Computed values

Within MACE-MPA-0 (machine-learned potential), FeNi$_2$TeO$_6$ (#146) is found to have an atomic volume of 11 Å^3/atom.
TaMoN$_2$ (#194) (-1.5% biaxial strain in the (10-10) plane) was studied in DFT-PBE, where its atomic volume equals 10 Å^3/atom.
ordered PbSe$_{0.25}$Te$_{0.75}$ (#166) (-2.4% biaxial strain in the (0001) plane) was studied in GFN1-xTB (tight binding), where its atomic volume equals 29 Å^3/atom.
Within DFT-PBEsol, bismuth phosphide (#186) is found to have an atomic volume of 30 Å^3/atom.